DFT results

* m-ZrO₂(1̄11) hydroxylated with 4.5 bridging OH nm⁻², reaction MoCl5 → MoCl4* + Cl* at a full inhibitor layer of acetic acid (bound by AcOH + OH* → C2H3O2* + H2O; 4.5 per nm²), 1.33 nm² supercell: HSE06-D3(BJ)//r2SCAN+rVV10 (remark: not checked against measurements; a surface atom is drawn up, over an unknown barrier; other bonds change too) reaction energy from the separated reactants to the adsorbed products -2.12 eV
* Ir(cyclo[C(CHCH3)CHCHCHCH])(cod) adsorbed on Ir(111), cod: 1,5-cyclooctadiene: rev-vdW-DF2 (remark: this method missed its lab check) formation energy, ΔE_form, using solid Ir, CH₄ gas and H₂ gas as references 11.64 eV
* amorphous TiO₂ film surface with an areal OH density of 4.1/nm², reaction O-H* + HfCl4 → O-HfCl3* + HCl at a full inhibitor layer of ethanol (bound by EtOH + OH* → C2H5O* + H2O; 4.1 per nm²), less one molecule per cell,, surface cell area 1.46 nm², p = 10 Pa: transition-state theory on rev-vdW-DF2//r2SCAN+rVV10 (remark: not checked against measurements; from a constrained structure, not a true saddle; one patch of a glass that a learned potential made; the products lie above the transition state; with estimated vibrations) lg(r_net / s⁻¹) per site, competing pathways excluded, T = 150 °C 1.0, lg(r_net / s⁻¹) per site, competing pathways excluded, T = 250 °C 3.6, lg(r_net / s⁻¹) per site, competing pathways excluded, T = 350 °C 4.1
* SiO₂ on (110)-oriented Si₀.₇₅Ge₀.₂₅ strained to match the silicon lattice, interstitial O (charge 0; 0.3 Å into the Si0.75Ge0.25 from the interface; nearest its centre are O at 0.0 Å, Si at 1.6 Å and Si at 1.6 Å) in a stack: PBEsol on HSE06 geometries (remark: atoms' shifts narrowly missed their lab check; one small model of the interface) mean initial-state Si 2p core-electron binding energy shift (ΔCEBE) induced by the defect on 2 atoms lying 1.6 Å from its centre 0.17 eV, initial-state O 1s BE with the defect minus that without it, for one atom 2.5 Å from the defect center -0.03 eV, initial-state O 1s BE with the defect minus that without it, for one atom 2.6 Å from the defect center -0.06 eV, initial-state Si 2p BE with the defect minus that without it, for one atom 3.1 Å from the defect center -0.16 eV, initial-state O 1s BE with the defect minus that without it, for one atom 3.2 Å from the defect center 0.01 eV, initial-state Si 2p BE with the defect minus that without it, for one atom 3.2 Å from the defect center -0.08 eV
* cubic scandium lead carbide (Sc₃PbC) in Pm3̄m, structure optimized with r2SCAN: LAK average carrier speed at the Fermi level 3.57 ×10⁵ m/s
* gaseous Ru(C6H6)2⁺, doublet, cation of: bis(benzene)ruthenium: ωB97X-D3(BJ) zero-point energy correction 5.622 eV
* monoclinic indium gallium zinc oxide (InGaZnO₄) in P2/m, defect pair of Zn on the Ga site and Zn on the Ga site, Ga and Zn ordered in rows, charge -1, spin 1/2, about Cs symmetry, nucleus: Zn with 4 O at 1.96 to 2.00 Å, 2.0 Å from the atom with the most spin: HSE06 quadrupole coupling constant of ⁶⁷Zn 10.6 MHz, η_Q 0.18, integrated spin magnetization in the atom's Voronoi volume 0.002 electrons, N_s↑ − N_s↓ in the atom's PAW sphere -0.004 electrons, p-projected spin magnetization within the atom's PAW sphere -0.006 electrons, d-orbital spin population in the atom's PAW sphere 0.011 electrons
* unsupported 12-cation-layer (001) slab cleaved from ferroelectric o-Hf₀.₅Zr₀.₅O₂ (Pca21), polar along c, Hf and Zr ordered in alternate layers, positive face with 2 adsorbed H₂O minus 1 H⁺, negative face with 2 adsorbed H₂O plus 1 H⁺, all per 26 Å²: r2SCAN+rVV10 (remark: not checked against measurements; sensitive to the arrangement of H; the k-mesh can miss a band edge) ionization potential E_vac − E_VBM at the positively polarized surface 6.01 eV, ionisation energy at the polarisation's negative face 5.00 eV, electron affinity χ of the positively poled surface 1.98 eV, EA (negative polar face) 0.96 eV, theoretical bandgap energy (counting any surface states) 4.03 eV
* amorphous SiO₂ surface model (OH coverage = 4.1 nm⁻²), band of the N-C stretch of CH3 bonded to N (mixed with the N-C stretch of CH2 bonded to C and N; skeletal bend at Hf bonded to three N and O; the 2nd highest in wavenumber of 3 such; one mode per cell) at the reacting site after the step O-H* + Hf(NEtMe)4 → O-Hf(NEtMe)3* + HNEtMe, cell area 1.5 nm²: rev-vdW-DF2 (remark: one small patch, and a learned potential made the glass; the product may have lower forms) mean length of the bonds involved in the stretch 1.460 angstrom
* Y:ZrO₂ (polar Pca2_1, 12.5% cation substitution, dopants clustered on adjacent sites, compensating vacancies on 3.12% of O sites), homogeneous switching, Pca2_1 → Pbcm → Pca2_1 with O crossing the cation planes, stress-free Zr₂₈Y₄O₆₂ cell: r2SCAN+rVV10 (remark: the polar phase is strongly distorted) volume per cation site at the transition state 34.03 Å3, theoretical bandgap energy (at the transition state) 3.68 eV
* gaseous Ti(C5Me5), name: (pentamethylcyclopentadienyl)titanium: binary-encounter-Bethe (BEB) theory on Hartree-Fock orbitals with an ωB97M-V threshold (remark: not checked against measurements; Hartree-Fock's electronic state may differ from DFT's; a ground state's spin is unsure) electron-impact total ionization cross section (TICS) at 50 eV 27.1 Å², electron-impact total ionization cross section (TICS) at 70 eV 28.2 Å², electron-impact total ionization cross section (TICS) at 100 eV 27.2 Å², electron-impact total ionization cross section (TICS) at 200 eV 21.3 Å², electron-impact total ionization cross section (TICS) at 500 eV 12.5 Å², electron-impact total ionization cross section (TICS) at 1000 eV 7.56 Å²
* (CH₃)₃CNH* → (CH₃)₃CN* + H* on the N-terminated ε-TaN(101̄1) surface: optB88-vdW//rev-vdW-DF2 (remark: the same calculation in rev-vdW-DF2 missed its lab check) E_a from the adsorbed reactant 0.80 eV
* a-InGaZnO (In:Ga:Zn = 5:1:3), O atom (bonded to 1 In and 3 Zn; 3.63 Å from the defect) at interstitial H (charge -1; as a hydroxyl; nearest metals Zn at 2.6 Å, In at 2.6 Å, Zn at 3.0 Å, In at 3.0 Å and In at 3.2 Å): HSE06 on r2SCAN geometries (remark: such values missed their lab check; a learned potential made the glass; it may ionize in a larger cell; metals trap two of the electrons, and in HSE06 such forms are almost never as stable as charge +1; includes a lasting rearrangement of the glass) ¹⁷O quadrupole coupling constant (C_Q) -2.59 MHz
* non-crystalline SiOCN with 11 atom % H (represented by Si₄₀O₄₀N₁₈C₁₀H₁₄), reaction Si-C + H2 → Si-H + H-C of one molecule with one Si-C bond, at one 1.83 Å bond picked as typical, with the attacked Si bonded to 1 O, 1 N and 2 C, and the leaving C to 4 Si at angles of 105°, 107° and 117° to the bond, in the product: r2SCAN+rVV10 (remark: the glass is a bond-switching model) separation between the Si under attack and the departing C 3.03 angstrom, distance from the molecule-derived attacking H to the attacked Si site 1.48 angstrom, H(attacking)–H(transferred) distance 3.57 angstrom, interatomic distance between the departing C and the migrating H 1.08 angstrom
* gas-phase dissociative ionization e⁻ + CuCp(CO) → CuCp + CO⁺ + 2 e⁻: B2GP-PLYP-D3(BJ)//ωB97X-D3(BJ) (remark: not checked against measurements) thermodynamic energy threshold E_thr at 0 K 16.22 eV
* a free-standing (100) film of 6 cation layers cut from θ (C2/m) Al2O3, indexed on a 11.8 × 2.9 × 5.6 Å cell, 2×1 cell, with 2 HF taken up on each face per 33 Å² cell: r2SCAN+rVV10 (remark: not checked against measurements) average bond length d_avg of F at the surface (cation coordination number 1) 1.75 angstrom, mean q_Bader of surface F bound to 1 cation -0.85 e, average bond length d_avg of surface F coordinated to 3 metal atoms 2.08 angstrom, ⟨q_Bader⟩ of surface F_3c -0.90 e, average bond length d_avg of surface O coordinated to 3 metal atoms 1.82 angstrom, ⟨q_Bader⟩ of surface O_3c -1.65 e